Simulation summary

TiAs2 (space group Pnnm, #58) (r2SCAN-relaxed structure, c < a < b) was studied in HSE06 + Boltzmann transport with a constant relaxation time (remark: the same calculation in r2SCAN missed its lab check on Hall coefficients for a constant mean free path; so anisotropic that a polycrystal's value can lie far from the mean), where its ordinary low-field Hall coefficient RH for B ∥ a at 295 K (negative for electrons) equals -18.4 ×10⁻¹⁰ m³/C, its low-field ordinary Hall constant at 295 K for a field applied along the b direction (positive if hole-like) equals -5.66 ×10⁻¹⁰ m³/C, its ordinary Hall coefficient R0 in the low-field limit (T = 295 K, H ∥ c, negative for electrons) equals -52.6 ×10⁻¹⁰ m³/C and its orientation-averaged normal Hall coefficient at 295 K (low field, negative for n-type conduction) equals -25.6 ×10⁻¹⁰ m³/C.